{"compound": "RaSrCdSb2", "space_group": "Cmc21", "system": "(010) surface, 9.4 Å film", "method": "DFT (PBEsol)", "ionization potential [eV]": 2.5}
{"compound": "BiAuSr2", "system": "film with its surfaces parallel to the (110) planes, ≈8-Å-thick layer", "method": "DFT (r2SCAN)", "ionization potential [eV]": 3.1}
{"compound": "anti-CdCl2-type Cs2O", "system": "(11-20) face, t_film = 10.3 Å", "method": "DFT (r2SCAN)", "ionization potential [eV]": 2.2}
{"compound": "trigonal Rb3HCl2", "space_group": "P-3m1", "system": "(10-10) face, t_film = 11.7 Å", "method": "DFT (PBEsol)", "ionization potential [eV]": 3.5}
{"compound": "orthorhombic SrO3", "space_group": "Aea2", "system": "(100) face, t_film = 11.7 Å", "method": "r2SCAN+D3(BJ)", "ionization potential [eV]": 4.3}
{"compound": "CsPdBr3", "space_group": "C2/m", "system": "(010) surface, 16.1 Å film", "method": "hybrid DFT (HSE06)", "ionization potential [eV]": 7.1}
{"compound": "monoclinic As2O3", "space_group": "P21", "system": "ultrathin sheet, 1 ML", "method": "HSE12", "ionization potential [eV]": 7.1}
{"compound": "monoclinic SnSrS2", "space_group": "Cm", "system": "(010) face, t_film = 8.8 Å", "method": "DFT (PBEsol)", "ionization potential [eV]": 3.7}
{"compound": "monoclinic ordered Sr0.2Ca0.8S", "space_group": "C2/m", "system": "(010) face, t_film = 8.1 Å", "method": "r2SCAN+D3(BJ)", "ionization potential [eV]": 4.6}
{"compound": "BaTlSb", "space_group": "P63mc", "system": "(10-10) surface, 12.6 Å film", "method": "hybrid DFT (HSE06)", "ionization potential [eV]": 3.4}
{"compound": "ilmenite TiNiO3", "system": "(11-20) face, t_film = 5.0 Å", "method": "r2SCAN+rVV10", "remark": "not the ground state", "ionization potential [eV]": 6.4}
{"compound": "monoclinic Mo2WS4Te2", "space_group": "Cm", "system": "ultrathin sheet, 2 layers thick", "method": "r2SCAN+rVV10", "ionization potential [eV]": 5.2}